DFT results

Sn-doped, O-deficient polar orthorhombic Pca2_1 HfO₂ with Sn on 6.25% of cation sites and uncompensated vacancies on 1.56% of O sites, zero stress, single Hf₃₀Sn₂O₆₃ SQS, homogeneous polarization switching via Pbcm, O ions crossing the cation planes by r2SCAN+rVV10 → volume per cation site (TS) 32.38 Å^3, calculated bandgap energy (at the transition state) 3.20 eV
wurtzite-structure Ga₀.₇₅Sc₀.₂₅N with 8.33% of its cation sites occupied by Gd, unstressed, one Ga₃₂Sc₁₂Gd₄N₄₈ SQS, +P to −P along the lowest unconstrained path located, 48 f.u. switched by r2SCAN+rVV10 (remark: 4f levels left out) → volume per cation site (TS) 25.43 Å^3, c/a ratio at the saddle point 1.557, calculated bandgap energy (at the transition state) 2.34 eV
wz-AlN with Sc on 25% of all cation sites, added plane by plane to adjacent (0001) layers, stress-free Al₃₆Sc₁₂N₄₈ supercell, coherent polarization reversal via the layered hexagonal structure by r2SCAN+rVV10 → volume per cation site (TS) 21.64 Å^3, c/a ratio at the saddle point 1.301, calculated bandgap energy (at the transition state) 3.01 eV
wurtzite-structure AlN with 16.7% of its cation sites occupied by B, (0001) film, 0% epitaxial strain, one Al₄₀B₈N₄₈ SQS supercell by r2SCAN+rVV10 → volume per cation 19.10 Å^3, lattice constant ratio (c/a) 1.604, u_avg (wurtzite internal parameter) 0.3813, average in-plane stress (positive = tensile, negative = compressive) -0.1 GPa
ZrO₂:Ba (Pca2₁, 9.38% cation-site substitution, 4.69% of O sites vacant for charge balance), relaxed lattice parameters and positions (zero stress), one Zr₂₉Ba₃O₆₁ SQS, no configurational averaging by r2SCAN+rVV10 (remark: the polar phase is strongly distorted) → volume per cation 35.13 Å^3, avg. polar displacement of anions vs. ideal fluorite lattice sites 0.196 Å
wurtzite GaN with Mg on 12.5% of the cation sites and Mo on 4.17% of the cation sites, stress-free, one quasi-random Ga40Mg6Mo2N48 cell by r2SCAN+rVV10 → volume per cation 23.21 Å^3, lattice constant ratio (c/a) 1.615, u_avg (wurtzite internal parameter) 0.3790
Hf₀.₅Zr₀.₅O₂:Sc (Pca2₁, 6.25% cation-site substitution, 1.56% of O sites vacant for charge balance), relaxed lattice parameters and positions (zero stress), one Hf₁₅Zr₁₅Sc₂O₆₃ SQS, no configurational averaging by r2SCAN+rVV10 → volume per cation 33.50 Å^3, avg. polar displacement of anions vs. ideal fluorite lattice sites 0.272 Å
tetragonal (P42/nmc) ZrO2 with Te on 6.25% of the cation sites, stress-free, one quasi-random Zr30Te2O64 cell by r2SCAN+rVV10 → volume per cation 34.08 Å^3
polar orthorhombic (Pca21) Hf0.5Zr0.5O2 with Ce on 6.25% of the cation sites, (111) film at -3% biaxial strain, one quasi-random Hf15Zr15Ce2O64 cell by r2SCAN+rVV10 → volume per cation 32.88 Å^3, avg. polar displacement of anions vs. ideal fluorite lattice sites 0.289 Å, average in-plane stress (positive = tensile, negative = compressive) -12.9 GPa
polar orthorhombic (Pca21) ZrO₂ with Al on 6.25% of the cation sites and F on 3.12% of the anion sites, zero stress, single Zr₃₀Al₂O₆₂F₂ SQS, homogeneous polarization switching via Pbcm, O ions crossing the cation planes by r2SCAN+rVV10 → volume per cation site (TS) 32.80 Å^3, calculated bandgap energy (at the transition state) 4.46 eV
polar o-HfO₂ co-doped on the cation sublattice with Gd (12.5%) and Ta (12.5%), zero stress, single Hf₂₄Gd₄Ta₄O₆₄ SQS, homogeneous polarization switching via Pbcm, O ions crossing the cation planes by r2SCAN+rVV10 (remark: 4f levels left out) → volume per cation site (TS) 33.11 Å^3, calculated bandgap energy (at the transition state) 3.97 eV
Hf₀.₅Zr₀.₅O₂:Sr (Pca2₁, 3.12% cation-site substitution, 1.56% of O sites vacant for charge balance), (001) film, +3% epitaxial strain, one Zr₁₆Hf₁₅SrO₆₃ SQS supercell by r2SCAN+rVV10 → volume per cation 35.25 Å^3, avg. polar displacement of anions vs. ideal fluorite lattice sites 0.235 Å, average in-plane stress (positive = tensile, negative = compressive) 10.7 GPa
Hf₀.₅Zr₀.₅O₂:Er (Pca2₁, 6.25% cation-site substitution, 1.56% of O sites vacant for charge balance), (001) film, +2% epitaxial strain, one Hf₁₅Zr₁₅Er₂O₆₃ SQS supercell by r2SCAN+rVV10 → volume per cation 34.79 Å^3, avg. polar displacement of anions vs. ideal fluorite lattice sites 0.253 Å, average in-plane stress (positive = tensile, negative = compressive) 8.1 GPa
ZrO₂:Mg (Pca2₁, 3.12% cation-site substitution, 1.56% of O sites vacant for charge balance), lattice-matched to the polar phase's (001) plane under -2% biaxial strain, own minimum-energy orientation, cation disorder from a single Zr₃₁MgO₆₃ SQS by r2SCAN+rVV10 → volume per cation 33.77 Å^3, average in-plane stress (positive = tensile, negative = compressive) -1.3 GPa
rock salt Al0.67Sc0.33N with Si on 6.25% of the cation sites and compensating vacancies on 2.08% of the cation sites, stress-free, one quasi-random Al28Sc16Si3N48 cell by r2SCAN+rVV10 → volume per cation 18.59 Å^3
Mo-doped polar orthorhombic (Pca2_1) ZrO₂ with Mo on 12.5% of the cation sites and compensating vacancies on 6.25% of the cation sites, relaxed lattice parameters and positions (zero stress), one Zr₂₆Mo₄O₆₄ SQS, no configurational averaging by r2SCAN+rVV10 → volume per cation 34.02 Å^3, avg. polar displacement of anions vs. ideal fluorite lattice sites 0.217 Å
wurtzite Zn₀.₆₇Mg₀.₃₃O with 2.08% uncompensated vacancies on the oxygen sublattice, relaxed lattice parameters and positions (zero stress), one Zn₃₂Mg₁₆O₄₇ SQS, no configurational averaging by r2SCAN+rVV10 → volume per cation 23.21 Å^3, lattice constant ratio (c/a) 1.592, u_avg (wurtzite internal parameter) 0.3830
Hf₀.₅Zr₀.₅O₂:Al (Pca2₁, 6.25% cation-site substitution, 1.56% of O sites vacant for charge balance), ε = -1% (biaxial), (001) film, Hf₁₅Zr₁₅Al₂O₆₃ SQS supercell, uniform P reversal, spacer and polar layers trading places by r2SCAN+rVV10 → volume per cation site (TS) 32.75 Å^3, calculated bandgap energy (at the transition state) 4.07 eV
Ba-substituted Pbca ZrO₂ (antipolar orthorhombic), Ba/(all cations) = 3.12%, compensating O vacancy site fraction = 1.56%, lattice-matched to the polar phase's (001) plane under -2% biaxial strain, own minimum-energy orientation, cation disorder from a single Zr₃₁BaO₆₃ SQS by r2SCAN+rVV10 → volume per cation 34.03 Å^3, average in-plane stress (positive = tensile, negative = compressive) 0.2 GPa
wurtzite GaN with Sc on 41.7% of the cation sites, with the dopants filling whole columns along c, stress-free, Ga28Sc20N48 cell by r2SCAN+rVV10 → volume per cation 24.88 Å^3, lattice constant ratio (c/a) 1.548, u_avg (wurtzite internal parameter) 0.3910
wurtzite-structure Ga₀.₇₅Sc₀.₂₅N with 12.5% of its cation sites occupied by B, relaxed lattice parameters and positions (zero stress), one Ga₃₀Sc₁₂B₆N₄₈ SQS, no configurational averaging by r2SCAN+rVV10 → volume per cation 22.69 Å^3, lattice constant ratio (c/a) 1.551, u_avg (wurtzite internal parameter) 0.3844
orthorhombic Pca2₁ HfO₂ with Ce on 12.5% of cation sites, the dopants ordered in consecutive neighbouring cation planes perpendicular to the polar phase's b axis, Hf₂₈Ce₄O₆₄ cell at its equilibrium lattice parameters by r2SCAN+rVV10 → volume per cation 34.13 Å^3, avg. polar displacement of anions vs. ideal fluorite lattice sites 0.266 Å
polar orthorhombic (Pca21) HfO2 with Ti on 12.5% of the cation sites, (111) film at +2% biaxial strain, one quasi-random Hf28Ti4O64 cell by r2SCAN+rVV10 → volume per cation 33.42 Å^3, avg. polar displacement of anions vs. ideal fluorite lattice sites 0.225 Å, average in-plane stress (positive = tensile, negative = compressive) 4.7 GPa
silicon-substituted HfO₂ in the antipolar Pbca structure with a dopant cation fraction of 12.5% and plane-by-plane filling of contiguous cation planes normal to the polar cell's b axis, Hf₂₈Si₄O₆₄ cell at its equilibrium lattice parameters by r2SCAN+rVV10 → volume per cation 32.19 Å^3